First-principles data

- Co3Ti2Si (space group P6_3/mmc, hexagonal): r²SCAN interband part of Im ε(ω) at a photon energy of 0.5 eV 75, interband part of Im ε(ω) at a photon energy of 0.75 eV 59, interband part of Im ε(ω) at a photon energy of 1 eV 58, interband part of Im ε(ω) at a photon energy of 1.25 eV 44, interband part of Im ε(ω) at a photon energy of 1.5 eV 33, interband part of Im ε(ω) at a photon energy of 2 eV 25
- C7H14Ag2N4S2 (space group P-1): r²SCAN+rVV10 shear modulus 6.3 GPa, tensile modulus 16.8 GPa, Poisson's ratio σ 0.33, mass density 2.39 g cm⁻³, bulk modulus 15.2 GPa, AU 3.1
- K3Y3TeS8 (space group R-3m): r²SCAN + spin-orbit coupling spin splitting of the valence band 0.00 meV, spin-splitting parameter α of the valence band 0.00 eV Å, spin splitting ΔCB 0.00 meV, spin-splitting parameter α of the conduction band 0.00 eV Å
- MnMg3Se4 (space group Pmn2_1, orthorhombic): r²SCAN+rVV10 me* along c 0.25 m_0, me* along b 0.30 m_0, effective mass of electrons along the crystallographic a axis 0.31 m_0